* (105)-oriented tetragonal TbRh2Si2 surface (I4/mmm): r²SCAN E_surf 1.8 J m-2
* triclinic VMo3Sb4O4F36 (P1): r2SCAN+rVV10 (remark: the magnetic order is undecided) net magnetic moment μ 0.0 Bohr magnetons per atom
* (110)-oriented tetragonal Ga2GeTe surface (I-42d): r²SCAN r²SCAN adsorption energy E_ads of molecularly adsorbed H2O -0.75 eV
* triclinic Ag16Hg8CoSi7O32 (P1): r²SCAN largest atom-resolved magnetic moment 2.84 μ_B, μ_0M_s 0.00 T, ferromagnetic stabilization energy relative to the lowest competing magnetic order -1 meV per magnetic atom
* monoclinic W7MoSi16O48 (C2): r2SCAN+U enthalpy of formation -2.7 eV per atom
* orthorhombic MnFe14Co (Cmmm): r²SCAN shear modulus G 75 GPa, modulus of elasticity 197 GPa
* (101)-oriented orthorhombic Pd6Si surface (Cmcm): r²SCAN work function 4.8 eV
* wolframite-type MnMoO4 (P2/c): HSE calculated energy band gap 2.2 eV
* tetragonal Ba8ZrTi7O24 (I4mm), neutral V_{O}, O-rich chemical potentials: r²SCAN E_form 5.1 eV
* triclinic Al17O21N3 (P1): r²SCAN ε_∞ (r2SCAN) 3.18
* Mg2SnGeN4 (Pmn21): HSE enthalpy of formation -0.5 eV per atom
* orthorhombic Ti2VC3 (Immm): r²SCAN enthalpy of formation -0.8 eV per atom
* (0001)-oriented hexagonal HfFe6Ge6 surface (P6/mmm): RPBE DFT-RPBE adsorption energy E_ads of H -0.37 eV, ΔE_ads(CH3) at the RPBE level 0.78 eV, H adsorption energy minus CH3 adsorption energy (RPBE) -1.14 eV
* CdZn4Se5 (I-4m2): r²SCAN atomic volume 24 Å³/atom
* (11-23)-oriented rhombohedral PrAg3Te3 surface (R-3): r²SCAN (remark: 4f levels left out) ionization energy 5.0 eV
* monoclinic Ga2Si2O7 (P21/c): r2SCAN, with faces that a learned potential relaxed and DFT didn't energy of formation of a 5 nm nanocrystal based on surface slabs optimised with an ML potential instead of DFT -2.453 eV per atom
* Zr3SnO8 (P1): r²SCAN E_ST(h⁺) 0.665 eV, position of the hole polaron level relative to the valence band edge 1.76 eV
* Ba8CaZn7As8F8 (I-4m2): r²SCAN mean sound velocity (Debye average) 2.51 km/s, fastest elastic wave speed in any crystal direction 4.31 km/s, min. single-crystal sound speed (all directions) 1.92 km/s, characteristic acoustic impedance of the polycrystalline material 22.2 MRayl, Cahill's glass limit of the phonon thermal conductivity at 300 K 0.57 W/m-K
* CaSnF6 (R-3): r2SCAN+U atomic volume 17 Å³/atom
* Ca2Co2I (P63/mmc): r²SCAN bulk modulus K 49 GPa
* orthorhombic Hf2AlSi (Amm2): r²SCAN atomic volume 18 Å³/atom
* Cs2SnSe3 (C2/m), neutral Sn vacancy, Sn-rich: r2SCAN+rVV10 E_form 2.4 eV
* (112)-oriented tetragonal Mg4Hg3Sn surface (P4/mmm): r²SCAN E_surf 0.6 J m-2
* hexagonal Hf3Zr2Ge3 (P63/mcm): r²SCAN r2SCAN-calculated fluorine adsorption energy ΔE_F -2.866 eV